Computed values

Formula  Space group  Method  Remark  Result
tetragonal GeHgTe4Tl2  #121  r²SCAN+rVV10 and r²SCAN  signs depend on the cell's orientation  piezoelectric constant e14 0.40 C m⁻²; piezoelectric constant e36 0.40 C m⁻²
monoclinic MgSe3Zn2  #9  DFT (r2SCAN)  without LO-TO splitting  maximum zone-center phonon frequency (no LO-TO splitting) 299 cm⁻¹